First-principles data

Sc3NiZn2 (space group P-3m1) by SCAN => computed band gap 0.00 eV
LaPtPb2Si (space group I4mm), -1.2% uniaxial strain along [110] by HSE06 => computed band gap 0.00 eV
InFeGaF6 (space group C2), spins 90° spiral by HISS => computed band gap 4.87 eV
HfZr3Sb2As2 (space group P3m1) by HSEsol => computed band gap 0.00 eV
A15 niobium-three-tin (space group Pm-3n), +0.8% uniaxial strain along [001] by r2SCAN => computed band gap 0.00 eV; vs experimental value: unstrained Nb3Sn (A15, Pm-3n): band gap 0 eV (a metal, no gap)
Si2S3 (space group R-3) by HSE06 => computed band gap 1.25 eV
BaLi4Sb2 (space group R-3m) by HSE06 => computed band gap 1.04 eV
Sn4SO7 (space group R3) by BLYP+D3 (remark: doubtful: the gap is so narrow that the bands may be crossed or inverted) => computed band gap 0.12 eV